Calculated properties

Crystal	Symmetry	System	Method	Remark	Result
monoclinic C3Cl3N3	C2/c, #15	P = 8 GPa	r2SCAN+D3(BJ)	-	direction-averaged hole mass m_h (harmonic mean) 1.224 m_0
In2AlP2As	I4/mmm	-	DFT (PBEsol)	-	lowest q = 0 optical phonon frequency ν_opt (minus sign if imaginary) 38.88 cm^-1
hexagonal Li2Ba2AsBi	P-6m2, #187	cell parameters taken from Li2Ba2SbBi	WC	-	calculated direct gap E_g,dir 0.577 eV
tetragonal W4Ni	I4/m, #87	biaxial ε_∥ = -3%, (001) plane	optB88-vdW	-	electronic density of states near the Fermi level (within about 0.2 eV) 0.818 states/eV per atom
InGaAl8As4P6	Pm	-0.75% biaxial strain in the (001) plane	GLLB-SC	doubtful	electron band mass 0.34 m_0
Mo3Se2S2	C2/m	-	r2SCAN meta-GGA	-	electronic density of states near the Fermi level (within about 0.2 eV) 0.673 states/eV per atom
VTi2NbO8	Cmm2	on the lattice of VHf2NbO8	optB88-vdW	-	electronic density of states near the Fermi level (within about 0.4 eV) 0.324 states/eV per atom; spin polarisation in the vicinity of the Fermi level 96.19 %; maximum local spin moment 1.706 μB
Sc3SnP2	P63/mmc	-	DFT-LDA	-	electronic density of states near the Fermi level (within about 0.4 eV) 0.261 states/eV per atom
SrAu4Bi4	I4/m	-	PBEsol+D3(BJ)	-	calculated energy band gap 0.00 eV
Ta7Co6	R-3m	-	DFT (PBEsol)	-	enthalpy of formation -0.28 eV atom⁻¹
NbWTe4	-	free-standing 2D crystal, uniaxially strained in-plane by +2%, normal to a shortest lattice vector, remaining dimensions unchanged	DFT (PBEsol)	-	electronic density of states near the Fermi level (within about 0.2 eV) 0.730 states/eV per atom; strain energy per atom 3.563 meV atom⁻¹; 2D uniaxial stress σ (positive in tension) 1.616 N/m
tetragonal Cu2Al	I4/mmm, #139	cell parameters taken from Ni2Al	r2SCAN meta-GGA	-	elastic stiffness constant C13 211.4 GPa; elastic stiffness constant C33 199.1 GPa; elastic stiffness constant C44 160.3 GPa; polycrystalline transverse sound velocity 2.696 km s⁻¹; θ_D^el 403.9 K